DFT results

transition-state theory on rev-vdW-DF2//r²SCAN+rVV10 (no better than guessing on published processes) run on Si(100)-(2×1), with one H on each dimer atom versus methylated amorphous SiO2 (a model of SiOCH), with 2.8 Si-CH3 and 1.4 OH per nm², initial uptake of Si2Cl6 after the inhibitor (dimethylamino)trimethylsilane (100 Pa; a full layer wherever it stays), 10 Pa precursor partial pressure (remark: this method missed its lab check on sticking probabilities; first steps on ideal surfaces, not a film's selectivity; one patch of a glass that a learned potential made; the limits are for a further step that takes 1 s or no time; the slab may have a lower form; this approach missed its lab check on selectivity; uptake on SiOCH may be too low) finished: lower bound on log10 of the ratio of the uptake rate on H-terminated Si to that on SiOCH at 250 °C = -2.4, lower bound on log10 of the ratio of the uptake rate on H-terminated Si to that on SiOCH at 400 °C = -1.6, lower bound on log10 of the ratio of the uptake rate on H-terminated Si to that on SiOCH at 550 °C = -1.1, log₁₀ of the H-terminated Si to SiOCH uptake-rate ratio at 250 °C (upper limit) = 0.7, log₁₀ of the H-terminated Si to SiOCH uptake-rate ratio at 400 °C (upper limit) = 0.8, log₁₀ of the H-terminated Si to SiOCH uptake-rate ratio at 550 °C (upper limit) = 0.8